tetragonal potassium azide (space group I4/mcm); r2SCAN+rVV10; pressure derivative of the average refractive index (dn/dP): 16.53 10⁻³ per GPa; max. stress optical coefficient (SOC): 16.9 per TPa; max. AOFM for longitudinal acoustic waves: 7.96 10⁻¹⁵ s³/kg; largest Brillouin scattering figure of merit n⁷p²/ρv: 341.3 10⁻⁹ m² s/kg
CoCuAl6Te2 (space group P4mm); r2SCAN+rVV10; computed band gap: 0.00 eV
CaHBr (space group R-3m); r2SCAN+rVV10; ΔH_f: -1.45 eV atom⁻¹
bismuth oxysulfide (Bi2O2S) (space group I4/mmm); r2SCAN; ion-clamped dielectric constant: 9.74
Zr(SCN)2S (space group P1); r2SCAN+rVV10; lowest optical phonon frequency: 58 cm-1; maximum phonon frequency ω_max at Γ (with NAC): 2160 cm-1; total width of the hyperbolic bands: 391 cm-1; lowest polar transverse optical phonon frequency ω_TO: 58 cm-1
NaTlO (space group Pnma); r2SCAN+rVV10; net spin moment: 0.00 μB/atom
LiRuAs (space group P4/nmm); PBEsol; smallest principal value of the phonon-limited resistivity tensor at 300 K: 16.15 μΩ cm; resistivity anisotropy ρ_max/ρ_min: 9.62; electron-phonon resistivity at 77 K in the Ziman approximation: 3.32 μΩ cm; relative temperature coefficient of the electron-phonon resistivity, d(ln ρ)/dT, at 300 K: 0.37 % per K; electron momentum relaxation time at 300 K (Drude model): 21.3 fs; plasma frequency (PBEsol): 3.16 eV
La2Cu (space group Pnma); r2SCAN; theoretical density: 6.33 g/cc; E_coh per atom: 4.00 eV atom⁻¹
NbPS (space group Immm); PBEsol; constant-volume pressure rise per kelvin at 300 K from DFT-PBEsol: 3.21 MPa/K
MgF6 (space group I4/mmm); r2SCAN; high-frequency dielectric constant ε_∞ (r2SCAN): 1.84
LiBi2SbO6 (space group P2_1/c); r2SCAN, of the electrons alone, at long wavelengths; optical refractive index: 2.320; double refraction: 0.053
La2HgH2 (space group I4/mmm); r2SCAN; relative width of the superconducting gap distribution on the Fermi surface (r2SCAN functional): 70 %; clean-limit coherence length (r2SCAN): 516 nm; λ_L (clean limit, r2SCAN): 68 nm; r2SCAN product λ⟨ω²⟩ of EPC constant and mean square phonon frequency: 473 meV²; Allen-Dynes logarithmic average frequency ω_ln calculated with the r2SCAN functional: 8.4 meV; superconducting thermodynamic critical field B_c at T = 0 K: 7 mT
LiMg2In3 (space group Pmma); PBEsol; net spin moment: 0.00 μB/atom
ordered AuGa0.5Al1.5 (space group P-4m2); r2SCAN; theoretical density: 8.30 g/cc; decomposition energy ΔE_d (compound minus competing phases): 5 meV atom⁻¹; E_coh per atom: 3.82 eV atom⁻¹; DOS at the Fermi level: 0.28 per eV per atom
NaNbSe2 (space group P6_3/mmc); HSE06 with spin-orbit coupling; difference between the direct and fundamental band gaps (HSE06+SOC): 0.44 eV; spin–orbit lowering of the HSE06 gap E_g: 0.01 eV
sodium disilicate (Na2Si2O5) (space group Cc); r2SCAN+rVV10; theoretical density: 2.51 g/cc; decomposition energy ΔE_d (compound minus competing phases): 12 meV atom⁻¹; E_coh per atom: 5.65 eV atom⁻¹ [experiment: Na2Si2O5 (natrosilite (β), P21/c): density = 2.48 g/cm³ (measured specific gravity)]